{"formula": "H-elimination step cyclo[CH2CH2CH2CH2CH2]* → cyclo[CH2CH2CH2CH2CH]* + H* on an Rh(100) slab", "xc": "harmonic transition-state theory on RPBE//rev-vdW-DF2", "log10 of the reverse reaction rate per site in s⁻¹ at unit coverages and 300 °C": 8.9, "log₁₀ of the surface reaction probability per collision from the gas phase at 300 °C": -11.1}
{"formula": "decomposition of SiH2I2* to SiHI2* + H* on Ru/Si-terminated RuSi(110) in the CsCl structure type, preloaded with 7.2 Cl/nm²", "case": "A = 0.97 nm²", "xc": "harmonic transition-state theory on RPBE//rev-vdW-DF2", "remark": "the layer rearranges into a higher form than its reference, and a lower one may exist; the surface itself rearranges", "log10 of the reverse reaction rate per site in s⁻¹ at unit coverages and 300 °C": 6.0}
{"formula": "HI_ads → H_ads + I_ads on I-precovered Mo(321), with 6.3 × 10^14 I atoms/cm² already on the surface", "case": "A = 1.11 nm²", "xc": "harmonic transition-state theory on rev-vdW-DF2", "remark": "this method missed its lab check on clean surfaces' barriers", "log10 of the reverse reaction rate per site in s⁻¹ at unit coverages and 300 °C": -2.8}
{"formula": "reaction SiH3CH3* → SiH2CH3* + H* on Si-terminated TaSi2(10-12) precovered with 3.9 N(CH3)2 per nm²", "case": "A = 1.53 nm²", "xc": "harmonic transition-state theory on RPBE//rev-vdW-DF2", "remark": "the surface itself rearranges; the layer rearranges into a higher form than its reference, and a lower one may exist; getting through the layer probably has a higher barrier", "log10 of the reverse reaction rate per site in s⁻¹ at unit coverages and 300 °C": 5.9, "log10 of the probability of reaction per impinging gas molecule at 300 °C, provided the layer does not block it": -12.1}
{"formula": "reaction Si3H8* → SiH3SiHSiH3* + H* on Si-terminated Mo3Si(110) precovered with 3.7 PF3 per nm²", "case": "A = 1.35 nm²", "xc": "harmonic transition-state theory on RPBE//rev-vdW-DF2", "remark": "the layer rearranges into a higher form than its reference, and a lower one may exist; the barrier may be too high, as the path starts above the reactants' lowest state", "log10 of the reverse reaction rate per site in s⁻¹ at unit coverages and 300 °C": 1.9}
{"formula": "Al(CH3)3F* → Al(CH3)2F* + CH3* on Al/Ru-terminated RuAl(110)", "xc": "harmonic transition-state theory on r²SCAN+rVV10//rev-vdW-DF2", "remark": "the same calculation in rev-vdW-DF2 missed its lab check on barriers; the slab's lower magnetic state isn't used", "log10 of the reverse reaction rate per site in s⁻¹ at unit coverages and 300 °C": 2.4}
{"formula": "SiH3SiHSiH3* dissociation into SiH3SiH* + SiH3* on the silicon-terminated (210) surface of TiSi (b < c < a setting)", "xc": "harmonic transition-state theory on optB88-vdW//rev-vdW-DF2", "remark": "the same calculation in rev-vdW-DF2 missed its lab check on barriers", "log10 of the reverse reaction rate per site in s⁻¹ at unit coverages and 300 °C": 10.1}
{"formula": "elementary step Al(CH3)2ClI* → Al(CH3)2I* + Cl* on the Al/Cu-terminated θ-CuAl2(101) surface", "xc": "harmonic transition-state theory on RPBE//rev-vdW-DF2", "remark": "an adsorbate has partly split", "log10 of the reverse reaction rate per site in s⁻¹ at unit coverages and 300 °C": 8.3}